formula, space group, functional, frequency of the lowest Γ-point optical mode (negative values denote imaginary frequencies) [cm-1]
IrGeP, Pmn2_1, GAM, 112.1
PdKCsH4, I-4m2, PET-MAD-S 1.6 (machine-learned potential), 22.57